Computed values

Calculations on monoclinic AgCu$_{3}$ (space group P2$_{1}$/m) with r²SCAN yield a ħω_p of 8.42 eV, an rms band velocity at the Fermi level of 11.4 ×10⁵ m/s, a ρλ of 8.04 ×10⁻¹⁶ Ω m², a lowest plasma frequency ω$_{p}$ of 8.29 eV, a Drude plasma energy (maximum over directions) of 8.51 eV and a ρ × λ (best axis) of 7.74 ×10⁻¹⁶ Ω m².